Ag5Mn2F12 (C2/m) by r2SCAN+U -> effective DOS N_v (T = 300 K) 1.2e+20 cm^-3, energy offset ΔE to the next same-spin valence band 0.31 eV, absolute energy difference between the majority- and minority-spin VBMs 0.28 eV